compound, symmetry, functional, remark, mean electron effective mass [m_e]
CsNa2As, Fm-3m, WC, -, 0.07
trigonal BaSeWO₆, "P3, No. 143", DFT (LDA), -, 2.86
Na2BiH, I4mm, MS2, -, 0.11
monoclinic ordered Lu₂S₂Te₀.₅Se₀.₅, "C2/m, No. 12", HLE17, -, 0.44
orthorhombic Zn₇S₆Te, "Imm2, No. 44", PBEsol+D3(BJ), -, 0.15
monoclinic K₂CaI₂Br₂, "Cm, No. 8", r2SCAN+D4, doubtful, 0.78
monoclinic Mg₂Zn₃HgO₆, "C2, No. 5", DFT-PBEsol, -, 0.20
orthorhombic ordered Mg₀.₅Hg₀.₅S₀.₂₅Te₀.₇₅, "Pmm2, No. 25", DFT (r2SCAN), -, 0.11
monoclinic ordered LiTe₀.₅S₁.₅, "Cc, No. 9", DFT (r2SCAN), doubtful: it relaxed to a cell whose proportions differ from the given one's by over 8%, 0.56
LiCa2AsO, P4/mmm, DFT (LDA), -, 0.17
monoclinic NaAlS₂, "C2/c, No. 15", DFT (LDA), doubtful: it relaxed to a cell whose proportions differ from the given one's by over 8%, 0.26
Ba6MoWO12, R-3, DFT (r2SCAN), -, 1.61
rhombohedral AlSc₃O₆, "R3, No. 146", hybrid DFT (HSE06), -, 2.21
SrCa4O5, C2/m, DFT-PBEsol, doubtful, 0.54
rhombohedral Be₃Cd₂Zn₂S₇, "R3m, No. 160", DFT (r2SCAN), -, 0.32
monoclinic Ag₅AlF₈, "C2/m, No. 12", DFT-PBEsol, -, 0.52
tetragonal Ba₂In₂O₅, "P4/mmm, No. 123", DFT (LDA), doubtful: the gap is so narrow that the bands may be inverted, 0.18
Ba4SeTe3, Pmmm, mTASK, doubtful, 0.41
tetragonal MgCu₂SiS₄, "I4̄2m, No. 121", DFT-PBEsol, -, 0.23
trigonal AcScSeO₆, "P312, No. 149", optB88-vdW, -, 0.57
orthorhombic RbMgAuS₂, "Cmme, No. 67", DFT-PBEsol, doubtful, 0.39
orthorhombic YNbO₄, "Cmmm, No. 65", DFT (r2SCAN), -, 0.89
rhombohedral ordered LiMg₀.₅Zn₀.₅H₃, "R3, No. 146", HISS, -, 0.41
orthorhombic HgAs₂, "Pna2₁, No. 33", hybrid DFT (HSE06), -, 0.14
AgAlSiO4, I-4, DFT-PBEsol, -, 0.43
trigonal GaB₂P₂Sb, "P3m1, No. 156", DFT-PBEsol, doubtful: the gap is so narrow that the bands may be inverted, 0.32
tetragonal ordered In₀.₅Al₀.₅YN₂, "I4̄, No. 82", WC, -, 0.39
BaAg2SiSeS3, Cm, DFT (r2SCAN), -, 0.23
YInSTe, R3m, optB88-vdW, doubtful, 0.72
orthorhombic GaAl₂B₂N₅, "Imm2, No. 44", DFT (r2SCAN), -, 0.42
Ga4PAs2Sb, I-4, mTASK, -, 0.09
rhombohedral CaZn₃S₂Se₂, "R3m, No. 160", DFT-PBEsol, -, 0.16